Relaxed structures from a DFT study of atomic O adsorbed on Rh(211) precovered with 5.6 Cl per nm²

They can include metastable forms and reference structures, such as a clean host or a free molecule. Learned potentials proposed many of the starting structures, and made any amorphous part.

A slab (Cl6ORh72), relaxed in rev-vdW-DF2 with the first 36 atoms held:
79
Lattice="10.4379 0 0 -2.0876 10.227 0 0 0 22.5" pbc="T T F"
Rh 9.394 0.852 6
Rh 7.307 2.557 6
Rh 5.219 4.261 6
Rh 3.131 5.966 6
Rh 1.044 7.67 6
Rh -1.044 9.375 6
Rh 3.479 0 6.778
Rh 1.392 1.704 6.778
Rh -0.696 3.409 6.778
Rh 7.654 5.114 6.778
Rh 5.567 6.818 6.778
Rh 3.479 8.523 6.778
Rh 5.915 0.852 7.556
Rh 3.827 2.557 7.556
Rh 1.74 4.261 7.556
Rh -0.348 5.966 7.556
Rh 8.002 7.67 7.556
Rh 5.915 9.375 7.556
Rh 0 0 8.334
Rh 8.35 1.704 8.334
Rh 6.263 3.409 8.334
Rh 4.175 5.114 8.334
Rh 2.088 6.818 8.334
Rh 0 8.523 8.334
Rh 2.436 0.852 9.112
Rh 0.348 2.557 9.112
Rh 8.698 4.261 9.112
Rh 6.611 5.966 9.112
Rh 4.523 7.67 9.112
Rh 2.436 9.375 9.112
Rh 6.959 0 9.89
Rh 4.871 1.704 9.89
Rh 2.783 3.409 9.89
Rh 0.696 5.114 9.89
Rh -1.392 6.818 9.89
Rh 6.959 8.523 9.89
Rh 9.397 0.845 10.639
Rh 7.302 2.543 10.634
Rh 1.038 7.662 10.636
Rh -1.06 9.364 10.643
Rh 5.196 4.248 10.667
Rh 3.131 5.948 10.662
Rh 1.38 1.683 11.443
Rh 9.729 3.394 11.446
Rh 7.647 5.096 11.392
Rh 5.555 6.793 11.45
Rh 3.461 8.511 11.449
Rh 1.378 10.219 11.393
Rh 5.919 0.847 12.193
Rh 3.831 2.557 12.214
Rh 1.734 4.277 12.194
Rh -0.332 5.964 12.194
Rh 8.008 7.666 12.189
Rh 5.919 9.397 12.164
Rh 8.349 1.695 12.994
Rh 6.257 3.38 12.977
Rh 2.091 6.825 12.999
Rh -0.025 8.5 12.976
Rh 8.337 10.217 13.02
Rh 4.201 5.137 13.085
Rh 2.408 0.827 13.691
Rh 0.322 2.541 13.723
Rh 8.68 4.205 13.706
Rh 6.639 5.953 13.696
Rh 2.385 9.333 13.704
Rh 4.512 7.707 13.775
Rh 6.992 0.039 14.511
Rh 4.893 1.768 14.483
Rh 2.732 3.348 14.508
Rh 0.721 5.119 14.484
Rh -1.376 6.934 14.494
Rh 7.021 8.529 14.465
O 5.332 8.55 15.428
Cl 4.093 5.051 15.469
Cl 3.429 0.035 15.716
Cl 7.694 5.137 15.723
Cl 0.842 3.063 16.035
Cl 0.358 6.821 16.093
Cl 6.558 1.68 16.162

A slab (Cl6ORh72), relaxed in rev-vdW-DF2 with the first 36 atoms held:
79
Lattice="10.4379 0 0 -2.0876 10.227 0 0 0 22.5" pbc="T T F"
Rh 9.394 0.852 6
Rh 7.307 2.557 6
Rh 5.219 4.261 6
Rh 3.131 5.966 6
Rh 1.044 7.67 6
Rh -1.044 9.375 6
Rh 3.479 0 6.778
Rh 1.392 1.704 6.778
Rh -0.696 3.409 6.778
Rh 7.654 5.114 6.778
Rh 5.567 6.818 6.778
Rh 3.479 8.523 6.778
Rh 5.915 0.852 7.556
Rh 3.827 2.557 7.556
Rh 1.74 4.261 7.556
Rh -0.348 5.966 7.556
Rh 8.002 7.67 7.556
Rh 5.915 9.375 7.556
Rh 0 0 8.334
Rh 8.35 1.704 8.334
Rh 6.263 3.409 8.334
Rh 4.175 5.114 8.334
Rh 2.088 6.818 8.334
Rh 0 8.523 8.334
Rh 2.436 0.852 9.112
Rh 0.348 2.557 9.112
Rh 8.698 4.261 9.112
Rh 6.611 5.966 9.112
Rh 4.523 7.67 9.112
Rh 2.436 9.375 9.112
Rh 6.959 0 9.89
Rh 4.871 1.704 9.89
Rh 2.783 3.409 9.89
Rh 0.696 5.114 9.89
Rh -1.392 6.818 9.89
Rh 6.959 8.523 9.89
Rh 9.384 0.846 10.635
Rh 7.305 2.546 10.633
Rh 5.203 4.249 10.647
Rh 1.04 7.657 10.642
Rh -1.056 9.358 10.635
Rh 3.116 5.942 10.689
Rh 1.377 1.693 11.399
Rh 9.734 3.385 11.442
Rh 7.648 5.086 11.409
Rh 5.553 6.809 11.408
Rh 3.475 8.502 11.41
Rh 1.366 10.217 11.428
Rh 5.903 0.831 12.204
Rh 3.839 2.546 12.205
Rh 1.733 4.272 12.21
Rh -0.36 5.985 12.195
Rh 7.997 7.668 12.197
Rh 5.923 9.394 12.185
Rh 8.342 1.694 12.997
Rh 6.282 3.399 12.974
Rh 2.112 6.824 13.031
Rh -0.04 8.535 12.96
Rh 8.332 10.226 12.974
Rh 4.205 5.139 13.055
Rh 2.435 0.824 13.71
Rh 0.336 2.544 13.701
Rh 8.679 4.24 13.729
Rh 6.622 5.926 13.691
Rh 4.571 7.707 13.743
Rh 2.39 9.375 13.737
Rh 4.882 1.728 14.445
Rh 6.958 0.068 14.523
Rh 2.787 3.4 14.511
Rh 0.669 5.096 14.47
Rh 9.043 6.819 14.498
Rh 6.998 8.539 14.51
Cl 1.856 7.553 15.318
Cl 4.393 4.925 15.433
O 5.263 8.579 15.423
Cl 1.463 1.794 15.749
Cl 9.29 4.799 16.044
Cl 8.644 8.426 16.201
Cl 6.144 1.351 16.367

A slab (Cl6ORh72), relaxed in rev-vdW-DF2 with the first 36 atoms held:
79
Lattice="10.4379 0 0 -2.0876 10.227 0 0 0 22.5" pbc="T T F"
Rh 9.394 0.852 6
Rh 7.307 2.557 6
Rh 5.219 4.261 6
Rh 3.131 5.966 6
Rh 1.044 7.67 6
Rh -1.044 9.375 6
Rh 3.479 0 6.778
Rh 1.392 1.704 6.778
Rh -0.696 3.409 6.778
Rh 7.654 5.114 6.778
Rh 5.567 6.818 6.778
Rh 3.479 8.523 6.778
Rh 5.915 0.852 7.556
Rh 3.827 2.557 7.556
Rh 1.74 4.261 7.556
Rh -0.348 5.966 7.556
Rh 8.002 7.67 7.556
Rh 5.915 9.375 7.556
Rh 0 0 8.334
Rh 8.35 1.704 8.334
Rh 6.263 3.409 8.334
Rh 4.175 5.114 8.334
Rh 2.088 6.818 8.334
Rh 0 8.523 8.334
Rh 2.436 0.852 9.112
Rh 0.348 2.557 9.112
Rh 8.698 4.261 9.112
Rh 6.611 5.966 9.112
Rh 4.523 7.67 9.112
Rh 2.436 9.375 9.112
Rh 6.959 0 9.89
Rh 4.871 1.704 9.89
Rh 2.783 3.409 9.89
Rh 0.696 5.114 9.89
Rh -1.392 6.818 9.89
Rh 6.959 8.523 9.89
Rh 9.395 0.845 10.636
Rh 7.301 2.554 10.637
Rh 5.218 4.249 10.63
Rh 1.044 7.657 10.649
Rh -1.053 9.37 10.634
Rh 3.117 5.961 10.651
Rh 9.728 3.385 11.399
Rh 5.55 6.796 11.419
Rh 1.383 10.205 11.419
Rh 1.383 1.691 11.455
Rh 7.648 5.098 11.456
Rh 3.479 8.522 11.462
Rh 5.907 0.849 12.219
Rh 3.83 2.558 12.181
Rh 1.734 4.263 12.214
Rh -0.35 5.964 12.19
Rh 8 7.673 12.203
Rh 5.918 9.374 12.192
Rh 8.343 1.698 12.961
Rh 6.265 3.391 13.014
Rh 4.188 5.077 12.959
Rh -0.037 8.529 12.963
Rh 8.34 10.221 13.014
Rh 2.04 6.753 13.059
Rh 2.387 0.842 13.726
Rh 0.357 2.512 13.71
Rh 8.649 4.222 13.719
Rh 6.643 5.929 13.713
Rh 4.551 7.639 13.816
Rh 2.435 9.394 13.804
Rh 7.019 0.126 14.48
Rh 4.953 1.78 14.497
Rh 2.785 3.464 14.468
Rh 0.714 5.086 14.517
Rh -1.384 6.874 14.461
Rh 7.066 8.582 14.495
O 2.773 7.648 14.651
Cl 9.739 3.317 15.713
Cl 3.374 0.059 15.771
Cl 5.761 6.703 15.78
Cl 4.373 3.368 16.167
Cl 0.133 6.665 16.201
Cl 6.452 10.11 16.22

A slab (Cl6ORh72), relaxed in rev-vdW-DF2 with the first 36 atoms held:
79
Lattice="10.4379 0 0 -2.0876 10.227 0 0 0 22.5" pbc="T T F"
Rh 9.394 0.852 6
Rh 7.307 2.557 6
Rh 5.219 4.261 6
Rh 3.131 5.966 6
Rh 1.044 7.67 6
Rh -1.044 9.375 6
Rh 3.479 0 6.778
Rh 1.392 1.704 6.778
Rh -0.696 3.409 6.778
Rh 7.654 5.114 6.778
Rh 5.567 6.818 6.778
Rh 3.479 8.523 6.778
Rh 5.915 0.852 7.556
Rh 3.827 2.557 7.556
Rh 1.74 4.261 7.556
Rh -0.348 5.966 7.556
Rh 8.002 7.67 7.556
Rh 5.915 9.375 7.556
Rh 0 0 8.334
Rh 8.35 1.704 8.334
Rh 6.263 3.409 8.334
Rh 4.175 5.114 8.334
Rh 2.088 6.818 8.334
Rh 0 8.523 8.334
Rh 2.436 0.852 9.112
Rh 0.348 2.557 9.112
Rh 8.698 4.261 9.112
Rh 6.611 5.966 9.112
Rh 4.523 7.67 9.112
Rh 2.436 9.375 9.112
Rh 6.959 0 9.89
Rh 4.871 1.704 9.89
Rh 2.783 3.409 9.89
Rh 0.696 5.114 9.89
Rh -1.392 6.818 9.89
Rh 6.959 8.523 9.89
Rh 5.211 4.247 10.643
Rh 3.119 5.957 10.63
Rh 1.034 7.666 10.636
Rh -1.049 9.359 10.634
Rh 9.373 0.841 10.65
Rh 7.294 2.536 10.692
Rh 1.38 1.685 11.395
Rh 9.738 3.385 11.446
Rh 7.647 5.088 11.415
Rh 5.545 6.814 11.415
Rh 3.464 8.511 11.398
Rh 1.382 10.209 11.455
Rh 5.911 0.849 12.196
Rh 3.815 2.574 12.199
Rh 1.733 4.267 12.185
Rh -0.341 5.987 12.187
Rh 8.002 7.657 12.195
Rh 5.927 9.359 12.204
Rh 6.298 3.442 13.035
Rh 4.152 5.117 12.973
Rh 2.074 6.807 12.966
Rh -0.006 8.509 13
Rh -2.082 10.209 12.959
Rh 8.379 1.726 13.089
Rh 2.446 0.807 13.715
Rh 0.37 2.522 13.708
Rh 6.56 5.973 13.704
Rh 4.511 7.627 13.708
Rh 2.407 9.38 13.718
Rh 8.73 4.305 13.755
Rh 6.952 8.528 14.444
Rh 4.843 1.681 14.463
Rh 2.851 3.46 14.484
Rh 0.735 5.162 14.507
Rh -1.403 6.877 14.526
Rh 4.839 10.183 14.509
Cl 5.879 3.617 15.439
O -1.01 5.156 15.427
Cl 8.498 1.424 15.46
Cl 1.565 1.651 15.758
Cl 3.511 8.589 15.752
Cl 2.402 5.071 16.181
Cl 8.202 8.143 16.372
